{"formula": "gas-phase reaction TeH(OtBu) → TeH + OtBu", "xc": "PBE0-D3(BJ)", "Te-O distance to the leaving ligand in the reactant [Å]": 1.958, "total Wiberg-Mayer bond order to the leaving ligand": 0.82, "relaxed force constant of the bond that breaks [N/m]": 308, "Bader charge on the leaving ligand in the reactant [e]": -0.54, "electronic dissociation energy to unrelaxed fragments [kJ/mol]": 235}